Calculated properties

formula	symmetry	system	theory	remark	result
ordered NbVRuAl0.75Ga0.25	P-43m, cubic	using the Nb4Mn4Ru4Al3Ga cell parameters	HSE06	-	highest spin moment of any atom 2.431 μ_B
V2SnO6	P-31m, trigonal	(11-20)-layered antiferromagnetic order	TM	-	highest spin moment of any atom 0.000 μ_B
CsMnCl3	Pm-3m	-	LDA+U	-	highest spin moment of any atom 4.507 μ_B
Co7In	Fm-3m, cubic	-	r2SCAN	-	highest spin moment of any atom 1.903 μ_B
CaInVF6	P312, trigonal	+2% uniaxial deformation along [0001], cell otherwise fixed	HSE06	-	highest spin moment of any atom 1.867 μ_B; E_strained − E_unstrained 0.129 meV/atom; uniaxial stress σ (positive in tension) 0.531 GPa
Cr2AgS4	Fd-3m, cubic	moments aligned in the same direction	PBEsol	-	highest spin moment of any atom 2.664 μ_B; DOS near EF (about ±0.4 eV) 0.448 states/eV per atom; near-EF spin polarization 79.54 %
HfCrRuAl	F-43m	spins tetrahedral	r2SCAN	-	highest spin moment of any atom 2.841 μ_B; energy relative to the ferromagnetically initialized state 200.2 meV per Cr atom
BaYb2NiO5	Immm, orthorhombic	+1.5% uniaxial deformation along [001], cell otherwise fixed	r2SCAN	4f moments left out	highest spin moment of any atom 1.643 μ_B; E_strained − E_unstrained 2.129 meV/atom; uniaxial stress σ (positive in tension) 3.828 GPa
Li2MnGeSe4	I-42m, tetragonal	120° spiral magnetic order	PBEsol+U	-	highest spin moment of any atom 4.578 μ_B; energy relative to the ferromagnetically initialized state -2.633 meV per Mn atom
MgIrF6	R-3, rhombohedral	-	HSE06	-	highest spin moment of any atom 0.629 μ_B
RbB2VO6	Pmn21, orthorhombic	-	r2SCAN	-	highest spin moment of any atom 0.000 μ_B
CaFeSi2O6 hedenbergite	-	magnetic ordering: ferromagnetic	PBEsol+U	-	highest spin moment of any atom 3.735 μ_B